KRb3Sr4Bi2As2 [Imm2]; rev-vdW-DF2 (remark: doubtful: it includes the strain energy of another functional's geometry); formation energy referenced to the I4mm phases of KRb3Sr4Bi4 and KRb3Sr4As4 8.525 meV per atom
KRb3Sr4BiAs3 [I4mm]; rev-vdW-DF2 (remark: doubtful: it includes the strain energy of another functional's geometry); formation energy referenced to the I4mm phases of KRb3Sr4Bi4 and KRb3Sr4As4 8.938 meV per atom
KRb3Sr4Bi3As [I4mm]; rev-vdW-DF2 (remark: doubtful: it includes the strain energy of another functional's geometry); formation energy referenced to the I4mm phases of KRb3Sr4Bi4 and KRb3Sr4As4 8.124 meV per atom